Simulation summary

formula	space group	theory	remark	computed energy gap [eV]
Hf₂Sr₃O₇	No. 68	DFT-HSE06	-	5.69
Al₈YLa₇O₂₄	No. 221	DFT-HSE06	-	4.79
RuNiP₆	No. 12	DFT-r2SCAN	-	0.00
Ag7Nb(SO4)6	R-3	DFT-HSE06	-	3.05
V₂GaO₅	No. 2	DFT-HSE06	-	1.05
Ac₆CmO₁₂	No. 148	DFT-HSE06	-	1.60
Cr₄OF₁₁	No. 2	DFT-HSE06	-	2.69
CrNa₂SbTe₄	No. 10	DFT-HSE06	-	0.28
YAcC₃N₆	No. 146	DFT-HSE06	-	4.95
Sn₃In₂S₇	No. 11	DFT-HSE06	-	1.02
LaRb₃Cl₆	No. 148	DFT-HSE06	-	6.56
CuCeRb₂Cl₈	No. 2	r2SCAN+rVV10	-	1.05
W2SeS3	P-6m2	GW (G0W0 from r2SCAN)	-	1.49
K3Dy3PaS8	R-3m	DFT-HSE06	4f levels left out	1.84
InZnIrCa	No. 36	DFT-r2SCAN	-	0.00
Sc₄CuN₃	No. 194	DFT-r2SCAN	-	0.00